Computed values

| crystal | space group | theory | result |
|---|---|---|---|
| Sr$_2$La$_4$Sb$_3$N$_2$ | I4/mmm | r²SCAN+rVV10 | mean Bader charge (Sr) 1.43 e; mean Bader charge (La) 1.56 e; mean Bader charge (Sb) -1.85 e; mean Bader charge (N) -1.79 e |
| Mg$_8$NiPt$_2$ | C2/m | r2SCAN meta-GGA | mean Bader charge (Mg) 1.47 e; mean Bader charge (Ni) -3.86 e; mean Bader charge (Pt) -3.93 e |
| K$_4$CaF$_6$ | R-3c | r2SCAN meta-GGA | mean Bader charge (K) 0.88 e; mean Bader charge (Ca) 1.63 e; mean Bader charge (F) -0.86 e |
| RuAsPo | P21/c | r2SCAN meta-GGA | mean Bader charge (Ru) -0.07 e; mean Bader charge (As) -0.09 e; mean Bader charge (Po) 0.16 e |